MACE-MPA-0 (machine-learned potential) gives AlNi6Hf (No. 123) a lowest optical phonon frequency at Γ (imaginary shown as negative) of 118.1 cm-1.
DFT-PBEsol gives GeZn3O4 (P4/mmm) a lowest optical phonon frequency at Γ (imaginary shown as negative) of -222.7 cm-1.
MACE-MPA-0 (machine-learned potential) gives Co8Ta3Ti (No. 156) a lowest optical phonon frequency at Γ (imaginary shown as negative) of 65.87 cm-1.
DFT-PBEsol gives ordered Sn0.75Si0.25O2 (No. 148) a lowest optical phonon frequency at Γ (imaginary shown as negative) of 89.40 cm-1.
DFT (LDA) predicts that epsilon-indium monoselenide (under biaxial strain of -1.6% in the (0001) plane) has a lowest optical phonon frequency at Γ (imaginary shown as negative) of 16.92 cm-1.
PET-OMat-S (machine-learned potential) gives YSc2GaN4 (I4/mmm) (on the lattice of YSc2InN4) a lowest optical phonon frequency at Γ (imaginary shown as negative) of -171.0 cm-1.
DFT (LDA) gives Sn2Cd2SSe3 (No. 160) a lowest optical phonon frequency at Γ (imaginary shown as negative) of 46.61 cm-1.
PET-MAD-S 1.6 (machine-learned potential) predicts that zinc telluride (ZnTe) (No. 181) has a lowest optical phonon frequency at Γ (imaginary shown as negative) of 54.16 cm-1.
vdW-DF gives tetragonal diplatinum silicide (under biaxial strain of +2.4% in the (110) plane) (remark: doubtful: the differences between the cells may be largely numerical noise or rounding) a lowest optical phonon frequency at Γ (imaginary shown as negative) of 103.5 cm-1.
DFT-PBEsol gives TaHfN2 (No. 187) a lowest optical phonon frequency at Γ (imaginary shown as negative) of 121.0 cm-1.
PET-OMat-S (machine-learned potential) predicts that AgCu2Ti2 (R3m) has a lowest optical phonon frequency at Γ (imaginary shown as negative) of 50.48 cm-1.
PET-OMat-S (machine-learned potential) gives Sn7C (No. 215) ((001) in-plane biaxial strain of -4.5%, no out-of-plane cell relaxation) a lowest optical phonon frequency at Γ (imaginary shown as negative) of 14.63 cm-1.
DFT-PBE gives PbZrBa2O6 (No. 225) a lowest optical phonon frequency at Γ (imaginary shown as negative) of -85.13 cm-1, a relative permittivity εr (electronic contribution, averaged over directions) of 5.301, a directionally averaged long-wavelength refractive index of 2.302 and an extraordinary minus ordinary refractive index of 0.000.
PBE+D4 predicts that wurtzite aluminum nitride (under biaxial strain of +1.2% in the (0001) plane) has a lowest optical phonon frequency at Γ (imaginary shown as negative) of 242.6 cm-1 and a relative permittivity εr (electronic contribution, averaged over directions) of 4.527. Experimentally, unstrained AlN (P63mc) has an electronic permittivity of 4.6.
MEAM (force field) gives FeCo (No. 187) ((0001) in-plane biaxial strain of -1.5%, no out-of-plane cell relaxation) a lowest optical phonon frequency at Γ (imaginary shown as negative) of 151.6 cm-1.
DFT-PBEsol gives lutetium (Lu) (No. 194) a lowest optical phonon frequency at Γ (imaginary shown as negative) of 73.37 cm-1.
PET-OMat-S (machine-learned potential) gives BaSrMgReO6 (F-43m) a lowest optical phonon frequency at Γ (imaginary shown as negative) of 54.82 cm-1.
PBE+D4 predicts that t-tellurium (under biaxial strain of -2.4% in the (0001) plane) has a lowest optical phonon frequency at Γ (imaginary shown as negative) of 79.96 cm-1.
PET-OMAD-S+D3(BJ) (machine-learned potential) gives ordered In0.75Ga0.25Te (No. 156) a lowest optical phonon frequency at Γ (imaginary shown as negative) of 20.17 cm-1.
MACE-MPA-0 (machine-learned potential) predicts that SnAuMgLi (No. 216) has a lowest optical phonon frequency at Γ (imaginary shown as negative) of 96.22 cm-1.
PET-OMAD-S+D3(BJ) (machine-learned potential) predicts that Al2AsSb (P3m1) (+2% uniaxial strain along [1-100]) has a lowest optical phonon frequency at Γ (imaginary shown as negative) of 39.20 cm-1.
DFT-PBE gives cubic perovskite strontium stannate a lowest optical phonon frequency at Γ (imaginary shown as negative) of 44.87 cm-1.
DFT (LDA) gives SnGeSeTe (No. 160) a lowest optical phonon frequency at Γ (imaginary shown as negative) of 74.14 cm-1.
DFT (LDA) predicts that indium monotelluride (InTe) (No. 187) has a lowest optical phonon frequency at Γ (imaginary shown as negative) of 21.11 cm-1.